Simulation summary

Formula & Symmetry & System & Method & Remark & Result \\
\hline
ruthenium aluminide & Pm-3m & [011]-oriented step edge on the aluminum-terminated (100) face, unreconstructed, one layer high, from the vicinal (5 -1 1) surface with terraces 10.5 Å wide, lowest-energy edge termination in PBEsol at midway chemical potentials, whose least coordinated atom is Al with 6 neighbours, stoichiometric & RPBE on rescaled PBEsol geometries & the same calculation in r2SCAN+rVV10 missed its lab check & step formation energy E_step per unit cell along the step 1155 meV; step energy per unit length 270.5 meV/Å \\
Ru & P63/mmc & step along [-12-10] (that of faces tilted towards (0001)) on the (10-11) surface, unreconstructed, terrace ending in a close pair of planes, one layer high, from the vicinal (30-34) surface with terraces 15.6 Å wide, second lowest-energy edge termination in PBEsol, whose least coordinated atom is Ru with 7 neighbours & r²SCAN+rVV10 on rescaled PBEsol geometries & this method missed its lab check; run without spin, though a magnetic state lies lower; depends on the convention for the terraces' area, here their perpendicular projection & step formation energy E_step per unit cell along the step 471 meV; step energy per unit length 174.3 meV/Å \\
cobalt disilicide & - & type-B ledge (close-packed, with a triangular microfacet as its riser) on the (111)-oriented surface, fluorite structure, unreconstructed, terrace ending in a whole Si-Co-Si layer, one layer high, from the vicinal (110) surface with terraces 4.3 Å wide, third lowest-energy edge termination in PBEsol at midway chemical potentials, whose least coordinated atom is Co with 4 neighbours, with 1 fewer Si atom per period than the crystal and its terraces would have & RPBE on rescaled PBEsol geometries & the same calculation in r2SCAN+rVV10 missed its lab check & step-edge formation energy per repeat (Δμ at the centre of the window between the elemental limits) 1307 meV; formation energy per unit length of step edge (chemical potentials centered between the pure-element bounds) 343.2 meV/Å; formation energy per step period at the chemical potential of elemental cobalt 989 meV; formation energy per step period at the chemical potential of elemental silicon 1625 meV \\
copper & Fm-3m & loosely packed step along the [11-2] direction on the (111) facet, unreconstructed, one layer high, from the vicinal (243) surface with terraces 7.6 Å wide & r²SCAN+rVV10 on rescaled PBEsol geometries & this method missed its lab check & step formation energy E_step per unit cell along the step 636 meV; step energy per unit length 145.3 meV/Å \\